First-principles data

- HfO(OH)⁻ formation through loss of neutral OH in DEA to gaseous HfO(OH)₂: CCSD(T)//ωB97X-D3(BJ) (remark: not checked against measurements) thermodynamic threshold energy at 0 K 3.43 eV
- zincblende GaAs, interstitial Mg atom: HSE06 Mg–As nearest-neighbour bond length for charge +2 2.52 Å
- bare Pt(111), tricarbonyl(trimethylenemethane)ruthenium adsorbed on a full inhibitor layer of bis(dimethylamino)dimethylsilane (bound by SiMe2(NMe2)2 → SiC6H17N2* + ½ H2; 1.2 per nm²), 1.67 nm² cell: transition-state theory on optB88-vdW//r²SCAN+rVV10 (remark: not checked against measurements; with estimated vibrations) E_a(molecular desorption, 250 °C) in the Arrhenius rate law 1.63 eV, log10 of the first-order rate constant for molecular desorption in s⁻¹ at 150 °C -0.5, log10 of the first-order rate constant for molecular desorption in s⁻¹ at 250 °C 3.2, log10 of the first-order rate constant for molecular desorption in s⁻¹ at 350 °C 5.7
- MoSi₂ (I4/mmm), slip on (011) with slip vector [100], between atomic planes 0.95 Å apart, under 3% compressive strain along the plane's normal, counting the work against that constant stress: r2SCAN (remark: not checked against measurements) unstable stacking energy, atoms relaxed only perpendicular to the fault plane 2472 mJ/m², fractional slip displacement at the energy maximum, relaxed only along the plane normal 0.5, ideal shear strength (atoms relaxed only normal to the slip plane) 25.91 GPa
- gas-phase dissociative ionization e⁻ + ZrCl2(OMe)2 → ZrCl2(OMe)⁺ + OCH3 + 2 e⁻: r²SCAN-D4//ωB97X-D3(BJ) (remark: not checked against measurements) thermodynamic threshold energy at 0 K 11.82 eV
- non-crystalline In–Ga–Zn oxide with [In]:[Ga]:[Zn] = 4:2:3, O atom (neighbours Ga at 1.93 Å (which has 5 O), Zn at 1.93 Å (4 O), In at 2.13 Å (5 O); 3.11 Å from the defect) at an O vacancy holding two H (charge 0; as two H on metals; the missing O was bonded to 4 In; nearest metals In at 2.1 Å, In at 2.2 Å, In at 2.6 Å, In at 2.6 Å and In at 3.3 Å): HSE06 on r²SCAN geometries (remark: such values missed their lab check; a learned potential made the glass) C_Q (e²qQ/h) of ¹⁷O 5.14 MHz, η_Q 0.24
- a-HfO₂ with an OH site density of 6.7 sites/nm², reaction O-[C5H13O2Si]* + Hf(NEtMe)4 → O-Hf(NEtMe)3* + [C5H13O2Si]NEtMe* (Hf(NEtMe)4 = tetrakis(ethylmethylamido)hafnium) at a full inhibitor layer of trimethoxy(propyl)silane (bound by Si(nPr)(OMe)3 + H* → SiC5H13O2* + CH4O; 2.5 per nm²), less one molecule per cell,, 1.19 nm² cell: ωB97M-V//r²SCAN+rVV10 (remark: not checked against measurements; one patch of a glass that a learned potential made; other bonds change too) reaction energy to the adsorbed products, relative to the separated reactants -0.41 eV
- gas-phase dissociation GeMe2I2⁻ → GeMe2I⁻ + I: ωB97M-V//ωB97X-D3(BJ) (remark: not checked against measurements) energy of dissociation at 0 K 1.84 eV
- single N-for-O substitution in amorphous-phase Ga₂O₃, at an O site originally bonded to Ga at 1.86 Å, Ga at 1.90 Å, Ga at 1.92 Å: HISS (remark: a learned potential made the glass; not checked against measurements, and a related check on crystals missed; one site in one model) E_CBM - E(+/-) 1.82 eV, E(+/-) - E_VBM 2.50 eV
- single Cl-for-O substitution in amorphous-phase In₂O₃, at an O site originally bonded to In at 2.09 Å, In at 2.14 Å, In at 2.21 Å, In at 2.27 Å: HSE06 (relaxed in HSE06) (remark: a learned potential made the glass; not checked against measurements; one site in one model; includes a lasting rearrangement of the glass; a lower form of another sort isn't counted) E_CBM - E(+/-) -0.84 eV
- Mo(NH₃)I* dissociation to Mo(NH₃)* and I* on the Mo/N termination of β-Mo₂N(001): rev-vdW-DF2 (remark: this method missed its lab check) activation barrier relative to the adsorbed reactant 0.03 eV
- the gas-phase dissociation MgF(NH2) → MgF + NH2: CCSD(T)//ωB97X-D3(BJ) (remark: not checked against measurements) bond dissociation energy D_0 3.57 eV
- amorphous InGaZnO4 (cooled at 270 K/ps), In atom (bonded to 5 O at 2.07 to 2.38 Å), defect-free, quenched sample 7: LAK on r²SCAN geometries (remark: such values missed their lab check, which had only other elements; a learned potential made the glass) ¹¹⁵In NQCC (C_Q) 376 MHz
- clean Si(001)-(2×1) surface, reaction SiH3CH3(g) → SiH2CH3* + H* (dissociative adsorption; SiH2CH3 goes to the Ge atom and H to the Si atom) at the two atoms of one dimer (bare Si and bare Ge), 2.36 nm² cell: transition-state theory on RPBE//r²SCAN+rVV10 (remark: r2SCAN+rVV10 missed its lab check on barriers) log10 of the reaction rate per free site in s⁻¹ from the gas at 1 Torr and 400 °C -1.6, log10 of the reaction rate per free site in s⁻¹ from the gas at 1 Torr and 600 °C -0.8, log10 of the reaction rate per free site in s⁻¹ from the gas at 1 Torr and 800 °C -0.2, log10 of the reaction rate per free site in s⁻¹ from the gas at 1 Torr and 1000 °C 0.2
- 3C-SiC, W replacing C: r²SCAN with HSE06 band edges (remark: spin-orbit coupling matters here, and is left out; less sure for a partly filled d or f shell; a charge may not be stable; an unsure finite-size correction) E(4+/2+) - E_VBM 0.02 eV, E_CBM - E(4+/2+) 2.20 eV
- monoclinic ZrO₂ (P2₁/c), N-vacancy pair (N_O–v_O), in its lowest form at each charge: HSE06 (remark: the supercell may bias an open shell's anisotropy; not checked against measurements) Fermi level above E_V at which the stable charge state changes between +1 and 0, for a hydrostatic volume change of -1.5% 4.000 eV, Fermi level above E_V at which the stable charge state changes between +1 and 0, for a hydrostatic volume change of +1.5% 4.026 eV, thermodynamic transition level ε(+1/0) relative to the valence band maximum under -2% biaxial strain in the (001) plane 4.102 eV, thermodynamic transition level ε(+1/0) relative to the valence band maximum under +2% biaxial strain in the (001) plane 3.986 eV, CTL (+1/0) referenced to the valence band edge at -1% strain, uniaxial loading along [100] 4.028 eV, CTL (+1/0) referenced to the valence band edge at +1% strain, uniaxial loading along [100] 3.986 eV
- wurtzite AlN doped with 16.7% Sc on the cation sites, (0001) film at -3% biaxial strain, one quasi-random Al40Sc8N48 cell: LDA (remark: not checked against measurements) unit-cell parameter a 3.068 Å, c lattice parameter 5.085 Å
- Y₂Si₂O₇ in the amorphous state, reaction Si-O + H2O → Si-OH + H-O of one molecule with one Si-O bond, at one 1.62 Å bond picked for a low transition state, with the attacked Si bonded to 4 O, and the leaving O to 1 Si and 2 Y at angles of 94° and 126° to the bond: r²SCAN+rVV10 (remark: this method missed its lab check on reaction energies; a learned potential made the glass; other bonds change too; the search is unsure in glasses with a metal; the attacked bond doesn't fully break) product-state energy with the free molecule plus empty glass as the zero of energy (negative = more stable) 0.12 eV
- the gas-phase protolysis Si(CH3)3(N(CH3)2) + HCl → SiCl(CH3)2(N(CH3)2) + CH4: PW6B95-D3(BJ)//ωB97X-D3(BJ) (remark: the same calculation in ωB97M-V missed its lab check on activation energies) ΔH‡(298 K) relative to separated reactants on the singlet surface 116.0 kJ mol⁻¹
- yttrium aluminum garnet (Y₃Al₅O₁₂), W replacing Al, on the 16a site with 6 O neighbours at a mean 1.92 Å: r2SCAN W–O nearest-neighbour bond length for charge +1 2.01 Å, magnitude of the W displacement from its lattice site for defect charge +1 0.00 Å, W–O nearest-neighbour bond length for charge 0 2.11 Å, magnitude of the W displacement from its lattice site for defect charge 0 0.00 Å, W–O nearest-neighbour bond length for charge -1 2.08 Å, magnitude of the W displacement from its lattice site for defect charge -1 0.23 Å
- MoF6 adsorbed on a free monolayer of WSe2, coverage 0.66 per nm², intact: RPBE-D3//r²SCAN+rVV10 (remark: not checked against measurements; the gap nearly closes, so it's sensitive to the cell and method) adsorption energy, defined as E(adsorbate/surface) − E(surface) − E(free adsorbate) -0.51 eV
- the reaction CH3CH2CH2CH2* → CH3CH2CH2CH* + H* on Al/Ni-terminated NiAl(110): harmonic transition-state theory on RPBE//rev-vdW-DF2 log10 of the rate constant of the forward reaction in s⁻¹ at 200 °C 5.3, log10 of the rate constant of the forward reaction in s⁻¹ at 300 °C 6.7, log10 of the rate constant of the forward reaction in s⁻¹ at 400 °C 7.6, base-10 logarithm of the per-site reverse rate constant in s⁻¹ at 300 °C and unit coverages 9.1
- the reaction cyclo[C(CHCH3)CHCHCHCH]* + O* → cyclo[C(CHCH2)CHCHCHCH]* + OH* on Rh(111): rev-vdW-DF2 (remark: this method missed its lab check) transition-state energy relative to the separately adsorbed reactants 1.33 eV
- free pair of neutral aluminum and xenon atoms, lowest electronic state found: scalar-relativistic r²SCAN energy of the highest occupied orbital at an internuclear distance of 3.25 Å -3.15 eV, energy of the highest occupied orbital at an internuclear distance of 3.5 Å -3.21 eV